Calculated properties

Calculations on In on Si's site near the interface of HfO2/SiO2 on Si0.75Ge0.25(001) strained to Si (d = 3.0 Å into Si₀.₇₅Ge₀.₂₅, measured from interface 1 (SiO₂ on the upper (001) face of Si₀.₇₅Ge₀.₂₅)) with DFT-r2SCAN (remark: one site in one model; the same calculation in HSE06 missed its lab check) yield a transition level above valence band of Si0.75Ge0.25 (0/-1) of 0.08 eV. With DFT-HSE06, we obtain for a Ge vacancy near the interface of SiO2 on relaxed Si0.75Ge0.25(001) (in the Si₀.₇₅Ge₀.₂₅, 7.9 Å away from interface 1, site bonded to 1 germanium and 3 silicon atoms) (remark: one site in one model; one charge is only metastable; this method missed its lab check) a transition level above valence band of Si0.75Ge0.25 (+2/+1) of -0.32 eV, a transition level below conduction band of Si0.75Ge0.25 (+2/+1) of 1.33 eV, a transition level above valence band of amorphous SiO2 (+2/+1) of 3.84 eV and a transition level below conduction band of amorphous SiO2 (+2/+1) of 3.63 eV. Calculations on interstitial H near the interface of Si₀.₇₅Ge₀.₂₅ strained to Si(001) (Δz = 4.1 Å into Si from interface 1, 2 Si bonded in the +1 state, 1 Si in the -1 state) with DFT-r2SCAN (remark: one site in one model; a metastable level in HSE06; its depth differs with its charge; the same calculation in HSE06 missed its lab check) yield a transition level above valence band of Si0.75Ge0.25 (+1/0) of 0.35 eV.